First-principles data

B2 Fe4 Nb1, (100) thin film, thickness ≈ 8 Å, indices referred to the ordered cell by DFT (PBEsol) → unit-cell edge length a 3.349 angstrom, b-axis length 11.99 angstrom, mean nearest-neighbour (NN) spacing 2.047 angstrom, thickness excluding van der Waals radii 7.005 angstrom